formula & case & method & remark & result \\
\hline
splitting of adsorbed MoO2Cl2 into adsorbed MoOCl2 and one O adatom on the Si-terminated (112) face of tetragonal MoSi2 precovered with oxygen at an areal density of 12.1 atoms/nm² & 1.24 nm² cell & r²SCAN+rVV10//rev-vdW-DF2 & this method puts whole depositions too far uphill; the surface itself rearranges; an adsorbed state may be short-lived; it may split as it lands; the layer rearranges into a higher form than its reference, and a lower one may exist; the layer has a lower arrangement that the search missed; may include a further rebuilding of the surface & ΔE_rxn (species adsorbed separately) 0.24 eV \\
the reaction H2O* + O* → 2 OH* on Ir(111) & - & RPBE//rev-vdW-DF2 & not checked against measurements & ΔE_rxn (species adsorbed separately) 0.58 eV \\
transformation of surface-bound Mo(NH3)(OH) into surface-bound Mo(H2O)(NH2) on the Mo/N-terminated (001) facet of β-phase Mo2N & - & r²SCAN+rVV10//rev-vdW-DF2 & this method puts whole depositions too far uphill & ΔE_rxn (species adsorbed separately) 0.37 eV \\
OH-terminated amorphous SiO2 (4.1 OH nm⁻²) & reaction [C6H4N3]* + Hf(NMe2)4 → NMe2* + [C6H4N3]Hf(NMe2)3 (Hf(NMe2)4 = tetrakis(dimethylamido)hafnium) at a full inhibitor layer of benzotriazole (bound by benzotriazole + OH* → C6H4N3* + H2O; 2.1 per nm²), less one molecule per cell,, 1.45 nm² cell & rev-vdW-DF2//r²SCAN+rVV10 & not checked against measurements; one patch of a glass that a learned potential made; the reference layer relaxed to a lower form; the slab has a lower form & ΔE_rxn (separated reactants → adsorbed products) -1.64 eV; reaction energy including product desorption, relative to the separated reactants -0.30 eV \\
Rh(C2H5)F5* → RhF5* + C2H5* on Rh(111) & - & r²SCAN+rVV10//rev-vdW-DF2 & this method puts whole depositions too far uphill; the energy of spin polarization is rev-vdW-DF2's; the slab's lower magnetic state isn't used & ΔE_rxn (species adsorbed separately) -0.75 eV \\
(001)-oriented silicon with an otherwise bare 2×1 surface and rebonded SB step edges & reaction H* + H* → H2(g) (recombinative desorption) at two neighbouring rebonded atoms at a step's foot (Si-H and Si-H), 4.73 nm² cell & HSE06-D3(BJ)//r²SCAN+rVV10 & not checked against measurements; a structure isn't fully relaxed; its electronic state is in doubt; other bonds change too; the steps were kept buckled, though a level form with spins is lower in some methods & reaction energy to the separated products 2.28 eV \\
Mo (110), bare & reaction GaMe3 → C3H8Ga* + H* (by C-H scission; GaMe3 = trimethylgallium), 1.12 nm² cell & rev-vdW-DF2//r²SCAN+rVV10 & not checked against measurements & ΔE_rxn (separated reactants → adsorbed products) -2.07 eV \\
reaction Ru(acac)2(CO)2* → Ru(CH3C(O)CHC(CH2)O)(acac)(CO)2* + H* on Ru(0001) precovered with 15.7 Si per nm² & 1.59 nm² cell, acac: acetylacetonate & rev-vdW-DF2 & this method puts whole depositions too far uphill; an adsorbed state may be short-lived; the search may have missed a lower arrangement of the layer & ΔE_rxn (species adsorbed separately) -2.30 eV \\
clean (110) surface of AlAs & reaction P (adatom) + As (top layer) → P (top layer) + As (adatom) (an adatom's exchange into the top layer), 1.36 nm² cell & rev-vdW-DF2//r²SCAN+rVV10 & not checked against measurements & reaction energy (ΔE_rxn) -0.16 eV; reaction energy to the product, at the best site found -0.24 eV \\
dissociation of adsorbed cyclo[CH(SiCl2)CHCHCHCH] into adsorbed Cp and adsorbed SiCl2 on Si-terminated C54-TiSi2(111) & - & optB88-vdW//rev-vdW-DF2 & not checked against measurements; the surface itself rearranges & ΔE_rxn (species adsorbed separately) -0.11 eV \\
Cu (100), bare & reaction Hf(NEtMe)4 → C12H31HfN4* + H* (by C-H scission; Hf(NEtMe)4 = tetrakis(ethylmethylamido)hafnium), 1.01 nm² cell & optB88-vdW//r²SCAN+rVV10 & not checked against measurements & ΔEr for forming the adsorbed products from the non-interacting reactants, with the surface annealed -1.34 eV \\
amorphous SiO_x (x = 1.75) in a supercell of composition Si40O70 & reaction Si-Si + H2O → Si-OH + H-Si of one molecule with one Si-Si bond, at one 2.29 Å bond picked for a low transition state and as typical, with the attacked Si bonded to 3 O and 1 Si, and the leaving Si to 3 O and 1 Si at angles of 100°, 109° and 120° to the bond & rev-vdW-DF2 on r²SCAN+rVV10 geometries & the same calculation in r2SCAN+rVV10 missed its lab check on reaction energies; the glass is a bond-switching model & overall reaction energy from the free gas molecule and guest-free glass to the product (negative if downhill) 0.29 eV \\
amorphous GeS2 & reaction Ge-S + H2O → Ge-OH + H-S of one molecule with one Ge-S bond, lowest found in a search over such bonds & r²SCAN+rVV10 & this method missed its lab check on reaction energies; a learned potential made the glass; the attacked bond doesn't fully break & overall reaction energy from the free gas molecule and guest-free glass to the product (negative if downhill) -0.82 eV \\
clean β2(2×4) reconstruction of GaAs(001) & reaction H2S(g) → SH* + H* (dissociative adsorption) at the two atoms of one dimer (bare As and bare As), the dimer is a top one, 2.55 nm² cell & rev-vdW-DF2//r²SCAN+rVV10 & not checked against measurements & E(product) − E(separated reactants) 0.31 eV \\
amorphous InGaZnO4 with a surface OH concentration of 6.9 per nm² & reaction O-H* + O-SiHCl2* → (O)2SiHCl* + HCl (later ligand exchange; following O-H* + SiHCl3 → O-SiHCl2* + HCl; the grafted Si is bonded to one O of the surface), 1.16 nm² cell & rev-vdW-DF2//r²SCAN+rVV10 & not checked against measurements; may be largely strain; one patch of a glass that a learned potential made & reaction energy to the separated products 0.24 eV; ΔE_rxn (adsorbed products, before desorption) -0.20 eV; ΔE_des of the gaseous product 0.44 eV \\
the reaction Ir(CO)3* + AlH3Cl* → IrH(CO)3* + AlH2Cl* on Al/Ir-terminated IrAl(110) & - & RPBE//rev-vdW-DF2 & this method puts whole depositions too far uphill; a bond is so stretched that an adsorbate may be little more than its pieces & ΔE_rxn (species adsorbed separately) -0.22 eV \\
otherwise clean Si(001)-2×1 with one Ge atom in the nearest like top site not bonded to the site & reaction H* + H* → H2(g) (recombinative desorption) at neighbouring atoms of two dimers in one row (Si-H and Si-H), 2.36 nm² cell & r²SCAN+rVV10 & not checked against measurements; a bare dimer is flat rather than buckled in some state & reaction energy to the separated products 1.95 eV; ΔE_rxn (adsorbed products, before desorption) 2.12 eV \\
*SiH3F → *SiH2F + *H on the Co/Si-terminated CoSi(100) facet & - & rev-vdW-DF2 & not checked against measurements & ΔE_rxn (species adsorbed separately) -0.38 eV \\
OH-terminated amorphous HfO2 (6.7 OH nm⁻²) & reaction O-H* + HfCp(NMe2)3 → O-Hf(C5H5)(NMe2)2* + HNMe2 (HfCp(NMe2)3 = (cyclopentadienyl)tris(dimethylamido)hafnium) at a full inhibitor layer of methanethiol (bound by MeSH + OH* → CH3S* + H2O; 3.3 per nm²), less one molecule per cell,, 1.19 nm² cell & optB88-vdW//r²SCAN+rVV10 & not checked against measurements; a spectator ligand has slipped on or left its metal; one patch of a glass that a learned potential made & ΔE_rxn (separated reactants → adsorbed products) -1.63 eV \\
splitting of adsorbed Ta(NH)F5 into adsorbed Ta(NH)F4 and one fluorine adatom on the nitrogen-terminated (10-11) plane of epsilon-phase TaN & - & r²SCAN+rVV10//rev-vdW-DF2 & this method puts whole depositions too far uphill & ΔE_rxn (species adsorbed separately) -1.12 eV \\
reaction ScCp2* + AlH(CH3)2Cl* → ScHCp2* + Al(CH3)2Cl* on Al/Sc-terminated Al3Sc(111) & - & RPBE//rev-vdW-DF2 & this method puts whole depositions too far uphill & ΔE_rxn (species adsorbed separately) -0.15 eV \\
α-phase Al2O3(0001) surface after hydroxylation, with an areal density of bridging OH of 15.3 nm⁻² & reaction O-H* + O-WF5* → (O)2WF4* + HF (later ligand exchange; following O-H* + WF6 → O-WF5* + HF; the grafted W is bonded to one O of the surface), 1.37 nm² cell & ωB97M-V//r²SCAN+rVV10 & not checked against measurements & reaction energy to the separated products 0.36 eV; ΔE_rxn (adsorbed products, before desorption) -0.32 eV; ΔE_des of the gaseous product 0.68 eV \\
reaction of adsorbed H2O with adsorbed O to form 2 adsorbed OH on the Al/Co-terminated (110) surface of CoAl & - & RPBE//rev-vdW-DF2 & not checked against measurements & ΔE_rxn (species adsorbed separately) -0.18 eV \\
*C2H6 → *C2H5 + *H on the Hf/N-terminated HfN(100) facet & - & rev-vdW-DF2 & not checked against measurements; the program warned about an electronic state & ΔE_rxn (species adsorbed separately) -0.14 eV \\